InGaAl2O6 (R3), -3.6% biaxial strain in the (0001) plane
functional: MACE-MPA-0 (machine-learned potential)
E_strained − E_unstrained: 39.20 meV per atom
average in-plane normal stress (+ tensile, − compressive): -18.45 GPa

Ge2Bi2Te5 (R3m, No. 160), under biaxial strain of +1.5% in the (0001) plane
functional: rev-vdW-DF2
E_strained − E_unstrained: 2.719 meV per atom
average in-plane normal stress (+ tensile, − compressive): 1.014 GPa